{"compound": "monoclinic Pd4GeSi3", "space_group": "Pm", "method": "DFT (PBE)", "DOS near E_F (about ±0.2 eV) [states/eV per atom]": 0.238}
{"compound": "Hf2Ti2C3N", "space_group": "R-3m", "method": "DFT (PBEsol)", "DOS near E_F (about ±0.2 eV) [states/eV per atom]": 0.146}
{"compound": "orthorhombic copper zinc telluride CuZnTe2", "space_group": "Pmc21", "method": "rSCAN", "DOS near E_F (about ±0.2 eV) [states/eV per atom]": 0.568}
{"compound": "orthorhombic TaGeSi", "space_group": "Fdd2", "method": "AM05", "DOS near E_F (about ±0.2 eV) [states/eV per atom]": 0.288}
{"compound": "cubic intermetallic NbW", "space_group": "Pm-3m", "method": "DFT (PBEsol)", "DOS near E_F (about ±0.2 eV) [states/eV per atom]": 0.582, "mean Fermi speed [10⁵ m/s]": 8.252, "Hill shear modulus [GPa]": 87.45, "Young's modulus E in the Hill approximation [GPa]": 234.9, "c11 [GPa]": 400.9, "c12 [GPa]": 173.6}
{"compound": "monoclinic vanadium niobium silicide VNbSi4", "space_group": "C2/m", "method": "r2SCAN meta-GGA", "remark": "doubtful: the average over energy may be far from the value at the Fermi level itself, and can even change the other way", "DOS near E_F (about ±0.2 eV) [states/eV per atom]": 0.335}
{"compound": "tetragonal intermetallic TiCoCuAl", "space_group": "P4mm", "method": "DFT (PBE)", "DOS near E_F (about ±0.2 eV) [states/eV per atom]": 0.691, "mean Fermi speed [10⁵ m/s]": 3.017}
{"compound": "cubic intermetallic Fe3Pb", "space_group": "Fm-3m", "method": "DFT (PBEsol)", "DOS near E_F (about ±0.2 eV) [states/eV per atom]": 0.958, "mean Fermi speed [10⁵ m/s]": 3.031, "DOS spin polarization near E_F [%]": -49.68, "maximum local spin moment [μB]": 2.630}